{"compound": "monoclinic Cr2Se2S", "space_group": "C2/c", "method": "r2SCAN+rVV10", "shear modulus [GPa]": 55, "Young's modulus [GPa]": 139}
{"compound": "cubic LuNi2O4 (lutetium nickel oxide)", "space_group": "Fd-3m", "method": "DFT-r2SCAN", "energy of formation [eV per atom]": -1.96}
{"compound": "orthorhombic Co2CuGe2 (cobalt copper germanide)", "space_group": "Pmma", "method": "DFT-r2SCAN", "volume [Å³ per atom]": 12.6}
{"compound": "orthorhombic YZr5O9Se2F", "space_group": "Pmm2", "method": "DFT-r2SCAN", "energy of formation [eV per atom]": -3.41}
{"compound": "orthorhombic Zn3InGaN4 (zinc indium gallium nitride)", "space_group": "Pca21", "method": "DFT-r2SCAN", "energy of formation [eV per atom]": -0.15}
{"compound": "Cs2XeF6", "space_group": "Cmce", "system": "(310) surface", "method": "DFT-r2SCAN", "remark": "perhaps lowered by a distortion", "surface energy [J/m²]": 0.13}
{"compound": "triclinic CoCrF7 (cobalt chromium fluoride)", "space_group": "P1", "method": "r2SCAN+U+rVV10", "net moment [μB per atom]": 0.00}
{"compound": "Ga2V3S6", "space_group": "P-3", "system": "no spin", "method": "r2SCAN+rVV10", "volume [Å³ per atom]": 16.4}
{"compound": "triclinic Pd3C2 (palladium carbide)", "space_group": "P-1", "method": "DFT-r2SCAN", "energy of formation [eV per atom]": 0.10}
{"compound": "monoclinic TiVO4 (titanium vanadium oxide)", "space_group": "C2/m", "method": "r2SCAN+U", "shear modulus [GPa]": 108, "Young's modulus [GPa]": 272}
{"compound": "orthorhombic Mo2O5 (molybdenum oxide)", "space_group": "Pnna", "method": "r2SCAN+U", "volume [Å³ per atom]": 19.5}
{"compound": "SrNdCrRuO6", "space_group": "P21", "system": "transition: Néel", "method": "HSE06 fit to orders, Monte Carlo", "Néel temperature by the fit to orders in HSE06 [K]": 232}
{"compound": "monoclinic La3SbO3", "space_group": "C2/m", "method": "r2SCANh", "calculated band gap [eV]": 1.44}
{"compound": "orthorhombic CuGaMoO5 (copper gallium molybdenum oxide)", "space_group": "Pbcn", "method": "DFT-r2SCAN", "net moment [μB per atom]": 0.00}
{"compound": "trigonal Rh24SiB23", "space_group": "P-3m1", "method": "DFT-r2SCAN", "volume [Å³ per atom]": 10.3}
{"compound": "Cu2O(SeO4)", "space_group": "C2/c", "method": "DFT-HSE06", "mean altermagnetic splitting in HSE06 [eV]": 0.078}
{"compound": "hexagonal Mn4AsPo3", "space_group": "P-6m2", "method": "DFT-r2SCAN", "bulk modulus [GPa]": 53}
{"compound": "Au2(O2)F6", "space_group": "P-1", "method": "r2SCAN+rVV10", "calculated least direct gap [eV]": 0.86}
{"compound": "monoclinic NiAl3SiN5", "space_group": "P21", "method": "DFT-r2SCAN", "remark": "the magnetic order is undecided", "net moment [μB per atom]": 0.10}
{"compound": "PdVF5", "space_group": "P42/mnm", "method": "DFT-HSE06", "mean altermagnetic splitting in HSE06 [eV]": 0.030}
{"compound": "cubic Sn3As8 (tin arsenide)", "space_group": "I213", "system": "start: HSE06", "method": "GW (G₀W₀@HSE06)", "calculated band gap [eV]": 2.65}
{"compound": "tetragonal Sc4TiN4 (scandium titanium nitride)", "space_group": "I4/m", "method": "DFT-r2SCAN", "shear modulus [GPa]": 124, "Young's modulus [GPa]": 301}
{"compound": "triclinic Cs8VAs14O3F", "space_group": "P1", "system": "(010) face", "method": "r2SCAN+rVV10", "remark": "perhaps lowered by a distortion", "surface energy [J/m²]": 0.20}
{"compound": "orthorhombic IrSe2 (iridium selenide)", "space_group": "Pnnm", "method": "r2SCAN+rVV10", "net moment [μB per atom]": 0.00}
{"compound": "orthorhombic LiMnP (lithium manganese phosphide)", "space_group": "Pbam", "method": "DFT-r2SCAN", "net moment [μB per atom]": 0.00}
{"compound": "orthorhombic MnO (manganese oxide)", "space_group": "Pca21", "method": "r2SCAN+U", "largest atomic moment [μB]": 4.00, "magnetisation [T]": 0.00, "lead of parallel spins over the best other order [meV per magnetic atom]": -129, "expt.": "MnO (Fm-3m): ordered moment = 4.58 μB (for Mn)"}
{"compound": "CuPdO2", "space_group": "Cmme", "method": "r2SCAN+U", "bulk modulus [GPa]": 172}
{"compound": "hexagonal Ti4GeN3", "space_group": "P63/mmc", "method": "anisotropic Eliashberg theory in r2SCAN", "superconducting temperature by anisotropic Eliashberg theory in r2SCAN [K]": 3.9}
{"compound": "cubic CaNiPd6 intermetallic", "space_group": "Fm-3m", "method": "DFT-r2SCAN", "shear modulus [GPa]": 44, "Young's modulus [GPa]": 119}
{"compound": "C3Sb4", "space_group": "R-3m", "method": "r2SCAN+rVV10", "calculated band gap [eV]": 0.00}
{"compound": "tetragonal Ba2Zn4Mn2As2Te5", "space_group": "I-4m2", "system": "(001) face", "method": "r2SCAN+rVV10", "surface energy [J/m²]": 0.74}
{"compound": "orthorhombic TiSn2 intermetallic", "space_group": "Fddd", "method": "DFT-r2SCAN", "net moment [μB per atom]": 0.00}